DFT results

formula	symmetry	system	theory	result	experiment
tetragonal Ru2CaSiAs	I4mm, no. 107	-	r2SCAN	size of the Ru NMR quadrupolar coupling CQ 49.9 MHz; highest pure quadrupole resonance frequency of ruthenium 13.8 MHz; Si-site Vzz 4.54 ×10²¹ V/m²; η of the EFG at Si 0.00; As-site Vzz 5.75 ×10²¹ V/m²; η of the EFG at As 0.00	-
AgInGa11	C2/m	-	r2SCAN	optical absorption per unit volume of a small spherical particle in water between 400 and 700 nm 4.2 μm²/μm³; optical absorption per unit volume of a small spherical particle in water between 700 and 1350 nm 1.2 μm²/μm³	-
monoclinic CuNi4La2B4	C2/m, no. 12	-	r2SCAN	volume 12.8 A^3/atom	-
BaI2	P-62m	-	r2SCAN+rVV10	modulus of rigidity (G) 11.4 GPa; modulus of elasticity in tension 30.0 GPa; ν 0.31; D_calc 5.22 g cm⁻³; bulk modulus (K) 26.1 GPa; Ranganathan–Ostoja-Starzewski anisotropy index 0.32	BaI2 (orthorhombic, Pnma): density 5.15 g/cm³ (298 K)
tetragonal PbK	I41/acd, no. 142	-	r2SCAN	slope of Eg versus pressure 54.4 meV/GPa; calculated volumetric deformation potential of the energy gap -0.70 eV; bulk modulus (K) 12.9 GPa	-
orthorhombic ScK3Sb2	Ibam, no. 72	-	r2SCAN+rVV10	mean atoms-in-molecules (AIM) charge on K 0.75 e; mean atoms-in-molecules (AIM) charge on Sc 1.54 e; mean atoms-in-molecules (AIM) charge on Sb -1.90 e	-
tetragonal AuCo2Zr2	P4/mbm, no. 127	-	r2SCAN	net spin moment 0.00 Bohr magnetons per atom	-
C5H8N2O4S	P21/c	-	r2SCAN+rVV10	electron effective mass 16.00 m0	-
orthorhombic Au2PdTi2	Cmcm, no. 63	-	r2SCAN	net spin moment 0.00 Bohr magnetons per atom	-
MnPd5Au2	Pbam	-	r2SCAN	mean atoms-in-molecules (AIM) charge on Mn 1.04 e; mean atoms-in-molecules (AIM) charge on Pd -0.09 e; mean atoms-in-molecules (AIM) charge on Au -0.31 e	-
monoclinic C15H20BrNO3	P21, no. 4	-	r2SCAN+rVV10	energy offset between the first and second valence bands 0.00 eV	-
tetragonal Sn3InNi4Sr2	P-4m2, no. 115	-	r2SCAN	interband contribution to ε2 at 0.5 eV 76; interband contribution to ε2 at 0.75 eV 39; interband contribution to ε2 at 1 eV 27; interband contribution to ε2 at 1.25 eV 18; interband contribution to ε2 at 1.5 eV 15; interband contribution to ε2 at 2 eV 10	-
triclinic PuI2F4	P-1, no. 2	-	r2SCAN+rVV10	DOS at the Fermi level (SOC included) 0.66 per eV per atom	-
orthorhombic GaScSr2O5	Cmc21, no. 36	-	r2SCAN	elastic tensor component C11 240 GPa; elastic tensor component C12 58.5 GPa; elastic tensor component C13 38.4 GPa; elastic tensor component C22 120 GPa; elastic tensor component C23 78.3 GPa; elastic tensor component C33 99.7 GPa	-
monoclinic Al5Co2Zr4	P2/m, no. 10	-	r2SCAN	calculated band gap 0.00 eV	-
tetragonal Np2BaNa2O7	I4/mmm, no. 139	-	r2SCAN+U	ΔHf -2.95 eV atom⁻¹	-
monoclinic C4H12CuN2O4	P21/c, no. 14	-	r2SCAN+rVV10	electron density-of-states effective mass 6.4 m0; effective density of states at the conduction band edge at 300 K 4e+20 per cm³; separation between the lowest conduction band and the next one of the same spin 0.00 eV; ΔE from CBM to opposite-spin CBM 2.37 eV; valence-band hole effective mass 7.7 m0; mh* (DOS) 7.4 m0	-
orthorhombic Sn2MnEr	Pbam, no. 55	Sn-119 Moessbauer spectrometry	r2SCAN	mean IS (vs. CaSnO3 or SnO2) 1.96 mm/s	-
hexagonal SnRuZr	P-62m, no. 189	-	r2SCAN	modulus of rigidity (G) 58.3 GPa; modulus of elasticity in tension 156 GPa; ν 0.34; D_calc 9.19 g cm⁻³; bulk modulus (K) 161 GPa; Ranganathan–Ostoja-Starzewski anisotropy index 1.1	-
tetragonal In6PdLa	P4/mmm, no. 123	-	r2SCAN	real part ε1 of the complex permittivity for 633 nm light -2.6; ε2 at 633 nm 29	-
AgNiRuF6	P-31c	-	r2SCAN+U	mean atoms-in-molecules (AIM) charge on Ag 0.86 e; mean atoms-in-molecules (AIM) charge on Ni 1.49 e; mean atoms-in-molecules (AIM) charge on Ru 1.79 e; mean atoms-in-molecules (AIM) charge on F -0.69 e	-
trigonal Nb2TaTe4Se2	P3m1, no. 156	-	r2SCAN+rVV10	largest sphere-integrated spin magnetic moment 0.57 μB	-
CaPd7Sb2	I4/mmm	-	r2SCAN	volume 18.4 A^3/atom	-
monoclinic MoUNa2O6	P21/c, no. 14	-	r2SCAN+U	electron effective mass 2.10 m0	-